LAK gives PbAlBHfSe6 (R3) (remark: doubtful: the cell and its end members may not have kept one structure) an energy of mixing from PbB2HfSe6 and PbAl2HfSe6 in the R-3 structure of 47.12 meV/atom.